First-principles data

Q: What does mBJ give for LiSrP (space group P6_3/mmc)?
A: The theoretical min. direct gap is 2.107 eV.

Q: What does PET-OMat-S (machine-learned potential) give for Mg2Hg2S3Se (space group R3m)?
A: The E_f is -0.75 eV per atom.

Task: estimate the DFT-PBEsol result for cubic perovskite strontium metasilicate (under 10 GPa pressure) (remark: without LO-TO splitting).
Answer: top zone-centre optical mode 682 cm^-1

Q: What does DSH give for Mg2Cd2HgSeTe4 (space group Cm) (biaxial ε_∥ = -2%, (010) plane)?
A: The theoretical min. direct gap is 1.959 eV.

Task: estimate the hybrid DFT (HSE06) result for Ti2GaGe3 (space group Amm2) (+0.8% biaxial strain in the (001) plane).
Answer: energy difference ΔE with respect to the unstrained lattice 1.879 meV per atom and mean in-plane stress (negative in compression) 2.325 GPa

Q: What does WC give for AlAgZn (space group P-6m2) (remark: doubtful)?
A: The mean carrier speed at the Fermi energy is 8.676 10⁵ m/s.

Q: What does DFT (r2SCAN) give for BaLa2O4 (space group Fd-3m)?
A: The lowest ω_opt(Γ) (< 0 if imaginary) is 68.79 cm^-1, the mean phonon thermal conductivity κ_ph at a temperature of 300 K is 7.190 W/mK and the orientation-averaged phonon thermal conductivity at 300 K for isotopically pure material is 7.200 W/mK.

Q: What does hybrid DFT (HSE06) give for Y2ZnAl3 (space group P63/mmc) (remark: without LO-TO splitting)?
A: The top zone-centre optical mode is 361 cm^-1.

Q: What does DFT-PBEsol give for TaAl2 (space group P6/mmm)?
A: The D(E) averaged from about 0.2 eV below to about 0.2 eV above E_F is 0.697 states/eV per atom and the mean carrier speed at the Fermi energy is 3.769 10⁵ m/s.

Q: What does r2SCAN+D3(BJ)-ATM give for CuMg2AlS4 (space group I-42m)?
A: The cell volume per atom is 20.2 Å^3/atom.

Q: What does PET-OMat-S (machine-learned potential) give for TaWSiC3 (space group P3m1)?
A: The G_Hill is 63.00 GPa, the Hill-averaged Young's modulus is 171.7 GPa, the elastic stiffness c11 is 308.0 GPa, the elastic stiffness c12 is 139.3 GPa, the elastic stiffness c13 is 143.6 GPa and the elastic stiffness c33 is 421.3 GPa.

Q: What does r2SCAN+rVV10 give for BaPbHf2O6 (space group Imm2)?
A: The E_f is -3.27 eV per atom.

Q: What does DFT-PBEsol give for WTi5 (space group C2/m)?
A: The bulk modulus is 132 GPa.

Q: What does hybrid DFT (HSE06) give for Ag9Pt (space group P4/mmm)?
A: The theoretical bandgap is 0.00 eV.

Task: estimate the DFT-PBEsol result for HgZnSe2 (space group I-42d).
Answer: lowest ω_opt(Γ) (< 0 if imaginary) 30.11 cm^-1, mean phonon thermal conductivity κ_ph at a temperature of 300 K 1.712 W/mK, 300 K lattice thermal conductivity (LTC) transverse to the c axis 1.722 W/mK, c-axis lattice thermal conductivity at 300 K 1.692 W/mK and orientation-averaged phonon thermal conductivity at 300 K for isotopically pure material 1.722 W/mK

Task: estimate the DFT (LDA) result for Au2Ga2P2SbAs (space group P2).
Answer: E_f -0.05 eV per atom

Q: What does PET-OMAD-S (machine-learned potential) give for TiIn3 (space group I4/mmm)?
A: The bulk modulus is 82 GPa.

Q: What does DFT-PBEsol give for ScY3Ga2N6 (space group P3m1)?
A: The cell volume per atom is 15.0 Å^3/atom.

Q: What does DFT-PBEsol give for Y2IrNiB2N2 (space group P-4m2)?
A: The bulk modulus is 212 GPa.

Task: estimate the DFT (r2SCAN) result for SnPbCl4 (space group P-1) (remark: without LO-TO splitting).
Answer: top zone-centre optical mode 222 cm^-1

Task: estimate the DFT (LDA) result for PbGe3Se2Te2 (space group Cm).
Answer: theoretical bandgap 0.38 eV

Q: What does DFT (r2SCAN) give for HfZr2TiN4 (space group Pmm2)?
A: The D(E) averaged from about 0.2 eV below to about 0.2 eV above E_F is 0.359 states/eV per atom.

Task: estimate the DFT (LDA) result for TaV2Pd2 (space group Fmmm).
Answer: theoretical bandgap 0.00 eV

Task: estimate the DFT (r2SCAN) result for Pb2CaBiBr2Cl (space group P4/mmm).
Answer: volumetric mass density 5.783 g/cm3, mean NN distance 3.116 Å, length of lattice vector a 6.231 Å, lattice constant c 6.350 Å and average Bi-site bond length (6 nearest neighbors) 3.135 Å